Calculations on one N atom on free-standing pristine monolayer 1H-MoS2 with rev-vdW-DF2 on r²SCAN+rVV10 geometries (remark: barely checked against measurements; a lower state that displaces an atom of the sheet isn't counted) yield an E(host) + E(free atom) − E(host + atom) at the lowest-energy site of 1.44 eV and an energy relative to ½ N2 (at its deepest site) of 3.67 eV. With rev-vdW-DF2 on r²SCAN+rVV10 geometries, we obtain for one Na atom on free-standing pristine monolayer h-BN, at 4% biaxial tension (remark: the same calculation in r2SCAN+rVV10 missed its lab check) a depth of the deepest binding site below the free-atom energy (positive if bound) of 0.15 eV and a transition-state energy for penetration relative to the free atom of 8.25 eV. With HSE06+rVV10 on r²SCAN+rVV10 geometries, we obtain for a single Na atom on free-standing graphene with an N-doped divacancy (4 rim C atoms replaced by N) (remark: the same calculation in r2SCAN+rVV10 missed its lab check) a depth of the deepest binding site below the free-atom energy (positive if bound) of 3.49 eV, a transition-state energy for penetration relative to the free atom of -2.50 eV, an energy at the most stable site relative to an adatom on the pristine sheet of -2.69 eV and an E_TS for penetration vs. adatom on the pristine sheet of -1.70 eV. With HSE06+rVV10 on r²SCAN+rVV10 geometries, we obtain for single tantalum adatom on suspended monolayer MoS2 (1H polytype) without defects (remark: the same calculation in r2SCAN+rVV10 missed its lab check; a lower state that displaces an atom of the sheet isn't counted) a depth of the deepest binding site below the free-atom energy (positive if bound) of 3.42 eV. Calculations on single Fe atom on unsupported 1H-phase WS2 monolayer with a pore left by removing one W and its full shell of six S with r²SCAN+rVV10 (remark: this method missed its lab check; the empty opening is metastable) yield a depth of the deepest binding site below the free-atom energy (positive if bound) of 6.26 eV, an E_f at the lowest-energy site (μ_Fe = bulk Fe) of -1.37 eV and an energy at the most stable site relative to an adatom on the pristine sheet of -4.60 eV. With r²SCAN+rVV10, we obtain for one Ta atom on free-standing monolayer h-BN with a six-atom hole (one ring) whose 6 rim atoms each carry one H (remark: this method missed its lab check; a lower state that displaces an atom of the sheet isn't counted) a depth of the deepest binding site below the free-atom energy (positive if bound) of 1.66 eV, an E_f at the lowest-energy site (μ_Ta = bulk Ta) of 6.64 eV and an energy at the most stable site relative to an adatom on the pristine sheet of -0.86 eV. Calculations on a single Ga atom on free-standing graphene with a six-atom hole (one ring) with r²SCAN+rVV10 (remark: this method missed its lab check) yield a depth of the deepest binding site below the free-atom energy (positive if bound) of 5.31 eV, an E_f at the lowest-energy site (μ_Ga = bulk Ga) of -2.27 eV and an energy at the most stable site relative to an adatom on the pristine sheet of -4.32 eV. Calculations on the complex of off-centre F_Al with one N interstitial in aluminium (#225) (supercell with 108 lattice sites) with RPBE on rescaled r²SCAN geometries (remark: not checked against measurements; takes r2SCAN's k-mesh correction, which is too large for this functional; may include binding to the vacancy beside F; the interaction reaches far, so further shells and periodic images may matter) yield a maximum binding energy among the configurations examined (attraction positive) of 0.334 eV. Calculations on lone cesium adatom on suspended monolayer 1H-MoS2 with one Mo and three of its coordinating S atoms missing, cut from the upper surface with RPBE on r²SCAN+rVV10 geometries (remark: the same calculation in r2SCAN+rVV10 missed its lab check) yield a depth of the deepest binding site below the free-atom energy (positive if bound) of 2.49 eV, a transition-state energy for penetration relative to the free atom of 2.91 eV, an energy at the most stable site relative to an adatom on the pristine sheet of -1.10 eV and an E_TS for penetration vs. adatom on the pristine sheet of 4.29 eV. With RPBE on r²SCAN+rVV10 geometries, we obtain for one Rh atom adsorbed on 2% biaxially tensile-strained free-standing pristine monolayer 1H-MoS2 (remark: the same calculation in r2SCAN+rVV10 missed its lab check) a depth of the deepest binding site below the free-atom energy (positive if bound) of 2.46 eV and a transition-state energy for penetration relative to the free atom of 0.71 eV. With HSE06+rVV10 on r²SCAN+rVV10 geometries, we obtain for a single W adatom on free-standing monolayer h-BN containing a B monovacancy with its 3 edge atoms substituted by O (remark: the same calculation in r2SCAN+rVV10 missed its lab check; a lower state that displaces an atom of the sheet isn't counted) a depth of the deepest binding site below the free-atom energy (positive if bound) of 0.30 eV and an energy at the most stable site relative to an adatom on the pristine sheet of 0.02 eV. With r²SCAN+rVV10, we obtain for one Al atom on an ideal, vacancy-free GaS ML membrane (freestanding) (remark: this method missed its lab check) a depth of the deepest binding site below the free-atom energy (positive if bound) of 0.80 eV, a transition-state energy for penetration relative to the free atom of 0.42 eV, an E_f at the lowest-energy site (μ_Al = bulk Al) of 2.93 eV and an energy of the penetration transition state referenced to bulk Al of 4.15 eV. Calculations on individual Pb atom on a substrate-free, vacancy-free h-BN single layer with RPBE on r²SCAN+rVV10 geometries (remark: the same calculation in r2SCAN+rVV10 missed its lab check) yield a depth of the deepest binding site below the free-atom energy (positive if bound) of 0.02 eV and a transition-state energy for penetration relative to the free atom of 9.80 eV. Calculations on one B atom on free-standing monolayer h-BN with a divacancy with r²SCAN+rVV10 (remark: barely checked against measurements) yield an E(host) + E(free atom) − E(host + atom) at the lowest-energy site of 10.38 eV and an energy relative to an adatom on the pristine sheet (at its deepest site) of -9.74 eV. With rev-vdW-DF2 on r²SCAN+rVV10 geometries, we obtain for single Pb atom on freestanding pristine monolayer 1T-HfS2 (remark: the same calculation in r2SCAN+rVV10 missed its lab check) a depth of the deepest binding site below the free-atom energy (positive if bound) of 2.17 eV. Calculations on the interstitial O-O pair in elemental ruthenium (#194) (cell with 96 lattice sites, solute–solute distance 2.48 Å, 1 bridging host atom, both O atoms 4-fold coordinated to Ru) with RPBE on rescaled r²SCAN geometries (remark: not checked against measurements; the interaction reaches far, so further shells and periodic images may matter) yield a binding energy of the complex (positive if association is favoured) of 0.069 eV. With RPBE on r²SCAN+rVV10 geometries, we obtain for one Li atom on an ideal, vacancy-free InSe ML membrane (freestanding) (remark: the same calculation in r2SCAN+rVV10 missed its lab check; may not be converged) a depth of the deepest binding site below the free-atom energy (positive if bound) of 1.44 eV and a transition-state energy for penetration relative to the free atom of -0.30 eV. With RPBE on rescaled r²SCAN geometries, we obtain for the complex of an interstitial O atom and a substitutional P_Cu defect in copper (#225) (supercell with 108 lattice sites) (remark: not checked against measurements) a maximum binding energy among the configurations examined (attraction positive) of 0.555 eV. Calculations on single Zr adatom on a free-standing h-BN monolayer containing a divacancy with RPBE on r²SCAN+rVV10 geometries (remark: the same calculation in r2SCAN+rVV10 missed its lab check) yield a depth of the deepest binding site below the free-atom energy (positive if bound) of 8.50 eV and an energy at the most stable site relative to an adatom on the pristine sheet of -8.04 eV. Calculations on single Ir atom on freestanding pristine monolayer 1T-TiS2 with rev-vdW-DF2 on r²SCAN+rVV10 geometries (remark: the same calculation in r2SCAN+rVV10 missed its lab check) yield a depth of the deepest binding site below the free-atom energy (positive if bound) of 5.87 eV and a transition-state energy for penetration relative to the free atom of -4.50 eV. With HSE06+rVV10 on r²SCAN+rVV10 geometries, we obtain for individual Ir atom on a substrate-free, vacancy-free h-BN single layer (remark: the same calculation in r2SCAN+rVV10 missed its lab check) a depth of the deepest binding site below the free-atom energy (positive if bound) of 0.90 eV and a transition-state energy for penetration relative to the free atom of 5.35 eV. With HSE06+rVV10 on r²SCAN+rVV10 geometries, we obtain for Zr adatom on free-standing 1H-MoS2 monolayer with a θ = 21.8° 5-7 tilt GB featuring S-S bonds (remark: the same calculation in r2SCAN+rVV10 missed its lab check) a depth of the deepest binding site below the free-atom energy (positive if bound) of 8.84 eV, a transition-state energy for penetration relative to the free atom of -6.83 eV, an energy at the most stable site relative to an adatom on the pristine sheet of -5.71 eV and an E_TS for penetration vs. adatom on the pristine sheet of -3.70 eV. Calculations on one antimony atom on an unsupported 1H-WSe2 monolayer with two neighbouring selenium vacancies on the upper side with HSE06+rVV10 on r²SCAN+rVV10 geometries (remark: the same calculation in r2SCAN+rVV10 missed its lab check) yield a depth of the deepest binding site below the free-atom energy (positive if bound) of 3.86 eV, a transition-state energy for penetration relative to the free atom of 1.88 eV, an energy at the most stable site relative to an adatom on the pristine sheet of -3.55 eV and an E_TS for penetration vs. adatom on the pristine sheet of 2.18 eV. With RPBE on r²SCAN+rVV10 geometries, we obtain for one yttrium atom on an unsupported 1H-WS2 monolayer with two neighbouring sulfur vacancies on the upper side (remark: the same calculation in r2SCAN+rVV10 missed its lab check) a depth of the deepest binding site below the free-atom energy (positive if bound) of 4.53 eV, a transition-state energy for penetration relative to the free atom of 1.46 eV, an energy at the most stable site relative to an adatom on the pristine sheet of -3.30 eV and an E_TS for penetration vs. adatom on the pristine sheet of 2.70 eV.